M06-HF run on guanajuatite (dibismuth triselenide) finished: calculated minimum direct band gap = 5.976 eV [experiment: Bi2Se3 (tetradymite, R-3m): band gap 0.27 eV (298 K)]